Computed values

Formula & Symmetry & Case & Method & Remark & Result \\
\hline
Sr$_{2}$SbBr & - & film, in (001) orientation,, thickness ≈ 10 Å, indexed as {100} in the underlying cubic cell, Bi substituted for the outermost Sb & GW (G0W0@r2SCAN) & - & theoretical minimum direct band gap 2.435 eV \\
Pt$_{12}$HfIn$_{7}$ & #156 & far configuration & HSE & doubtful: it includes the strain energy of another functional's geometry & pair interaction energy E$_{int}$ (negative values indicate attraction) -0.503 eV \\
CsScMnBr$_{6}$ & #149 & - & MS0 & doubtful: it includes the strain energy of another functional's geometry & formation energy from the elements -1.72 eV/atom \\
breyite (CaSiO3) & P-1 & Pd substituting for Si (site 2 of 3), 1 in 6 & GGA-PBEsol & - & energy of substitution 9.58 eV \\
PaCl$_{4}$ & #141 & (001) slab, slab thickness = 7.5 Å & r²SCAN & - & highest spin magnetic moment among all atomic sites 0.931 μB \\
SrAuSbSe$_{3}$ & #11 & La substituting for Sr, 1 out of 4 & GGA-PBEsol & - & electronic DOS in a window of about ±0.4 eV centered on the Fermi energy 0.216 states/eV per atom \\
Rh$_{3}$Cu$_{5}$ & #166 & neutral Rh-on-Cu antisite defect (site 3 of 3), 32-site supercell, μ_Cu at the Cu-rich limit & SevenNet-l3i5 (machine-learned potential) & - & E$_{form}$ -0.06 eV \\
CdHg$_{2}$Zn$_{2}$Te$_{5}$ & #119 & (100) slab, slab thickness = 4.5 Å & vdW-DF3-opt2 & - & electron affinity 3.83 eV \\
LuCo$_{2}$Ge$_{2}$ & #139 & In substituting for Ge, 1 out of 10 & r²SCAN & - & electronic DOS in a window of about ±0.4 eV centered on the Fermi energy 0.540 states/eV per atom \\
TiSnPt$_{2}$Se$_{8}$ & #8 & two-dimensional crystal, N = 3 layers & r²SCAN & doubtful: the reference from which the result counts may be unsound & electron affinity 4.92 eV \\
GaAl$_{3}$As$_{3}$Sb & #156 & - & GGA-PBEsol & - & elastic stiffness c44 28.00 GPa; Poisson's ratio (Voigt–Reuss–Hill average) 0.271; hardness (Vickers, empirical estimate) 5.321 GPa; longitudinal wave velocity of the polycrystalline aggregate 5.136 km/s; transverse acoustic velocity v$_{T}$ in polycrystalline form 2.881 km/s; Debye temperature from elastic wave velocities 329.5 K \\
Ag$_{2}$GaS$_{3}$ & #9 & (010) slab, slab thickness = 6.0 Å & HSE & - & work function 6.69 eV \\